Computed values

With r2SCAN meta-GGA, we obtain for Rb$_2$Se$_5$ (C2/m, #12) a lattice constant a of 11.06 Å, a b lattice parameter of 8.556 Å and a unit cell dimension c of 5.207 Å. Calculations on a magnesium dopant on a tin site in SnCu$_3$ (P6$_3$/mmc, #194) (1 out of 6) with r2SCAN+SOC yield an electronic DOS in a window of about ±0.4 eV centered on the Fermi energy of 0.280 states/eV per atom. With GAM, we obtain for a (010) film of Ba2PtAuAl4 (about 8 Å thick (on the ordered crystal's own axes)) a WF of 3.6 eV. With HSE12s, we obtain for the (0001) surface of Ru6Pt (R-3m) (15.4 Å film) an electronic DOS in a window of about ±0.2 eV centered on the Fermi energy of 0.868 states/eV per atom.